Calculated properties

* H-terminated Si(001)-(2×1) under +1.5% in-plane strain, reaction Si2H6(g) + H* → SiH3* + SiH4(g) (exchange with a surface group; the molecule's Si atom gives one of its own H atoms to the leaving group, and takes the surface's) at a surface Si atom, cell cross-section 2.44 nm² parallel to the surface: ωB97M-V//r2SCAN+rVV10 (remark: not checked against measurements) activation barrier (from the adsorbed state) 1.93 eV, transition-state energy (relative to the separated reactants) 1.42 eV, reverse barrier (from an intermediate) 1.96 eV, overall barrier (largest rise from any state to a later one, desorption included) 1.93 eV
* a-SiO2 with 4.1 OH/nm², etch step (*O)2Si(OH)2 + HCl(g) → (*O)SiCl(OH)2 + *OH (HCl breaking the Si-O back bond), Si site with initial Si–O bond lengths of 1.60, 1.63, 1.64 and 1.64 Å, cell area 1.45 nm²: r2SCAN+rVV10 (remark: this method missed its lab check on barriers; one patch of a glass that a learned potential made; one site of one small amorphous model; the surface is metastable, as it has a lower form) activation barrier (from the adsorbed state) 1.43 eV, transition-state energy (relative to the separated reactants) 1.09 eV, reverse barrier 1.06 eV, overall barrier (largest rise from any state to a later one) 1.43 eV